Calculated properties

CaMgAu2In2 (P-3m1) by r²SCAN+SOC -> mean density of states in a window of roughly ±0.2 eV centred on E_F 0.365 states/eV per atom
ordered LaIn0.5Ga0.5 (P4/mmm) by DFT (PBEsol) -> mean density of states in a window of roughly ±0.2 eV centred on E_F 0.612 states/eV per atom, mean carrier speed at the Fermi energy 3.262 10⁵ m/s, polycrystalline shear modulus in the Voigt-Reuss-Hill approximation 24.69 GPa, VRH Young's modulus 64.58 GPa, c11 72.24 GPa, c12 47.31 GPa
TaNTe (R-3m) by DFT-LDA -> mean density of states in a window of roughly ±0.2 eV centred on E_F 0.312 states/eV per atom
NbWGe2Si2 (P4mm) by HSE06 hybrid DFT -> mean density of states in a window of roughly ±0.2 eV centred on E_F 0.197 states/eV per atom
Si4CGe3 (Amm2), at 6 GPa by GFN1-xTB (tight binding) -> mean density of states in a window of roughly ±0.2 eV centred on E_F 0.173 states/eV per atom
LaNiSb2 (P4/nmm) by r²SCAN+SOC -> mean density of states in a window of roughly ±0.2 eV centred on E_F 0.633 states/eV per atom
Zr2NS (P63/mmc) by DFT-LDA -> mean density of states in a window of roughly ±0.2 eV centred on E_F 0.381 states/eV per atom
HgAl2PbBr4 (C2/m) by r2SCAN meta-GGA -> mean density of states in a window of roughly ±0.2 eV centred on E_F 0.153 states/eV per atom
MgPdTe (F-43m) by r2SCAN meta-GGA -> mean density of states in a window of roughly ±0.2 eV centred on E_F 0.044 states/eV per atom
Zr4FePd (P4/mmm) by TM -> mean density of states in a window of roughly ±0.2 eV centred on E_F 0.968 states/eV per atom, DOS spin polarization near E_F -8.24 %, largest atomic spin magnetic moment 1.254 μ_B
LaPtZn2 (R3m) by WC -> mean density of states in a window of roughly ±0.2 eV centred on E_F 0.610 states/eV per atom, mean carrier speed at the Fermi energy 4.515 10⁵ m/s
LaMgPtGe2 (I-4m2) by r²SCAN+SOC -> mean density of states in a window of roughly ±0.2 eV centred on E_F 0.256 states/eV per atom
BaCuNiGa (R3m), on the lattice of BaIrNiGa by HSE06 hybrid DFT -> mean density of states in a window of roughly ±0.2 eV centred on E_F 0.578 states/eV per atom, mean carrier speed at the Fermi energy 4.946 10⁵ m/s
Ta5Pt3 (Cmmm) by optB88-vdW -> mean density of states in a window of roughly ±0.2 eV centred on E_F 0.775 states/eV per atom
ordered PbGe0.5Si2.5 (P3m1), constrained to the Sn2GeSi5 lattice by r²SCAN-L -> mean density of states in a window of roughly ±0.2 eV centred on E_F 0.142 states/eV per atom
ordered NbSe0.75S0.25 (P-6m2) by vdW-DF-cx (remark: doubtful: the average over energy may be far from the value at the Fermi level itself, and can even change the other way) -> mean density of states in a window of roughly ±0.2 eV centred on E_F 0.548 states/eV per atom
Lu2AlSi2 (Immm), constrained to the Hf2AlSi2 lattice by DFT (PBEsol) -> mean density of states in a window of roughly ±0.2 eV centred on E_F 0.424 states/eV per atom, direction-averaged Drude plasma frequency 4.632 eV, directionally averaged resistivity–mean free path product 13.66 10⁻¹⁶ Ω m²
Hf2S (P63/mmc), +1.5% equibiaxial strain in (0001) by GW (G₀W₀@PBEsol) -> mean density of states in a window of roughly ±0.2 eV centred on E_F 0.345 states/eV per atom
Ta2W3Ru2 (R-3m) by r2SCAN meta-GGA -> mean density of states in a window of roughly ±0.2 eV centred on E_F 0.776 states/eV per atom
MgY3C (Pm-3m), uniaxial [110] strain of +2% by r²SCAN-L -> mean density of states in a window of roughly ±0.2 eV centred on E_F 1.259 states/eV per atom, E_strain 2.638 meV per atom, uniaxial stress σ (positive in tension) 1.978 GPa
Mo3IrRuAl3 (P3m1) by DFT-LDA -> mean density of states in a window of roughly ±0.2 eV centred on E_F 0.422 states/eV per atom
FeGa2Si (P63/mmc), -2.4% equibiaxial strain in (0001) by r2SCAN meta-GGA -> mean density of states in a window of roughly ±0.2 eV centred on E_F 0.376 states/eV per atom, E_strain 19.79 meV per atom, half-trace of the in-plane stress tensor (compression negative) -10.38 GPa
CaAg2Ge (R-3m) by r2SCAN meta-GGA -> mean density of states in a window of roughly ±0.2 eV centred on E_F 0.263 states/eV per atom, mean carrier speed at the Fermi energy 7.366 10⁵ m/s, direction-averaged Drude plasma frequency 4.159 eV, basal-plane Drude plasma energy ħω_p 4.699 eV, c-axis Drude plasma frequency 2.778 eV, directionally averaged resistivity–mean free path product 22.26 10⁻¹⁶ Ω m²
LaAuSb (P3m1) by rev-vdW-DF2 -> mean density of states in a window of roughly ±0.2 eV centred on E_F 0.593 states/eV per atom, mean carrier speed at the Fermi energy 4.010 10⁵ m/s
ZrPd2Cu (I4/mmm), constrained to the ZrPd2Au lattice by DFT-LDA -> mean density of states in a window of roughly ±0.2 eV centred on E_F 0.402 states/eV per atom, mean carrier speed at the Fermi energy 5.082 10⁵ m/s
Ti2WNi (Fm-3m), +1% uniaxial strain along [001] by DFT (PBEsol) -> mean density of states in a window of roughly ±0.2 eV centred on E_F 0.493 states/eV per atom, mean carrier speed at the Fermi energy 3.083 10⁵ m/s, E_strain 0.977 meV per atom, uniaxial stress σ (positive in tension) 2.157 GPa
LaPtBN (P4/nmm) by r2SCAN meta-GGA -> mean density of states in a window of roughly ±0.2 eV centred on E_F 0.290 states/eV per atom
Ta2W2Nb (I4mm) by HSE06 hybrid DFT -> mean density of states in a window of roughly ±0.2 eV centred on E_F 0.783 states/eV per atom
PtPdAgGa (P4mm) by M06-SX -> mean density of states in a window of roughly ±0.2 eV centred on E_F 0.192 states/eV per atom, mean carrier speed at the Fermi energy 12.90 10⁵ m/s
Au2ZnSnTe4 (I-42m) by optB88-vdW -> mean density of states in a window of roughly ±0.2 eV centred on E_F 0.194 states/eV per atom
Cu7Ga (Fm-3m) by vdW-DF (remark: doubtful: the k-mesh, or the interpolation on it, may be too coarse) -> mean density of states in a window of roughly ±0.2 eV centred on E_F 0.248 states/eV per atom
MgSnTe2 (R-3m) by r2SCAN meta-GGA -> mean density of states in a window of roughly ±0.2 eV centred on E_F 0.030 states/eV per atom